First-principles data

tantalum nitride (TaN) in P$\bar{6}$2m, hexagonal, F bound to the N vacancy by PBEsol on rescaled r²SCAN geometries (remark: not checked against measurements) -> base-10 logarithm of the number of vacancies per host atom needed to bind half of the fluorine atoms at 100 °C -4.9, base-10 logarithm of the number of vacancies per host atom needed to bind half of the fluorine atoms at 400 °C -3.2, base-10 logarithm of the number of vacancies per host atom needed to bind half of the fluorine atoms at 800 °C -2.4